First-principles data

DFT (r2SCAN) predicts that rhombohedral Sr2OsBiO6 [No. 148] (remark: doubtful: two programs disagree under PBEsol) has a mean bond length between the Sr site and its 9 nearest neighbours of 2.804 Å.